Computed values

The Ga–Mg complex (Ga_As–Mg_Ga) in zinc blende GaAs in F-43m, no. 216 (charge -1, atom: As with 3 Ga at 2.43 to 2.44 Å and 1 Mg at 2.52 Å, 2.5 Å from the defect) was studied in r2SCAN ΔSCF (remark: such values missed their lab check; one k-point can split like atoms by about 0.3 eV), where its binding-energy shift of the As 3d photoemission peak from its position in the defect-free material equals -0.56 eV, its initial-state As 3d binding-energy shift with respect to the pristine crystal equals -0.61 eV and its screening contribution to the As 3d binding-energy shift with respect to the pristine crystal equals 0.05 eV.